First-principles data

When tetragonal FeNi6Pt (#123) is calculated with r2SCAN meta-GGA, the total DOS at the Fermi energy calculated with SOC is 1.01 per eV per atom and the spin-orbit-corrected cohesive energy E_coh is 4.73 eV per atom.
We ran r2SCAN meta-GGA on trigonal NiTi3S6 (#163) and found that its stiffness coefficient c11 is 162 GPa, its stiffness coefficient c12 is 31.8 GPa, its stiffness coefficient c13 is 29.6 GPa, its stiffness coefficient c33 is 120 GPa, its stiffness coefficient c44 is 42.2 GPa and its stiffness coefficient c15 is 8.5 GPa.
When monoclinic Ba2Zn2Ga (#12) is calculated with r2SCAN meta-GGA, the barium 5d density of states at the Fermi energy per eV per barium atom is 0.94, the zinc 3d density of states at the Fermi energy per eV per zinc atom is 0.010, the gallium 4s density of states at the Fermi energy per eV per gallium atom is 0.043 and the gallium 4p density of states at the Fermi energy per eV per gallium atom is 0.98.
When NiPd5 (P4/mmm) is calculated with r2SCAN meta-GGA, the enthalpy of formation is -0.01 eV per atom.
When tetragonal MgPd6Sn (#123) is calculated with r2SCAN meta-GGA, the principal EFG component V_zz at the Mg site is -0.25 ×10²¹ V/m², the Mg-site field-gradient asymmetry parameter is 0.00, the Mg quadrupolar coupling constant C_Q (absolute value) is 1.20 MHz, the highest-frequency Mg NQR line is 0.360 MHz, the principal EFG component V_zz at the Sn site is 1.83 ×10²¹ V/m² and the Sn-site field-gradient asymmetry parameter is 0.00.
When cubic BaFeAl3 (#221) is calculated with r2SCAN + spin-orbit coupling, the orbital moment per Fe atom (M ∥ a) is 0.037 μ_B.
We ran r2SCAN+U shifted to the HSE06 gap on rhombohedral LuUO4 (#166) and found that its RI at 589 nm (polarization ⊥ c) is 2.25 and its refractive index along the c axis at 589 nm is 2.34.
When Ag2Au9Ga4 (P-3m1) is calculated with r2SCAN meta-GGA, the total DOS at the Fermi energy calculated with SOC is 0.33 per eV per atom.
We ran r2SCAN meta-GGA on tetragonal Fe5ZnGa2 (#139) and found that its saturation magnetization is 1.46 T and its spin polarisation at the Fermi level is -18 %.
We ran r2SCAN+rVV10 on monoclinic C5H3ClCuNS (#14) and found that its effective hole mass along the crystallographic c axis is 2.7 m₀ and its m_h* (∥ b) is 8.5 m₀.
We ran r2SCAN meta-GGA on rhombohedral Na3Pu3VS8 (#166) and found that its absolute value of the spin moment μ_S at the Pu site (SOC included) is 4.33 μ_B, its absolute value of the spin moment μ_S at the V site (SOC included) is 1.82 μ_B and its net spin magnetic moment including spin–orbit interaction is 15.56 μB per formula unit.
When Ba2InIrO6 (Fm-3m) is calculated with r2SCAN meta-GGA, the average QTAIM atomic volume of Ba is 21.6 Å^3, the average QTAIM atomic volume of In is 10.7 Å^3, the average QTAIM atomic volume of Ir is 11.0 Å^3 and the average QTAIM atomic volume of O is 12.4 Å^3.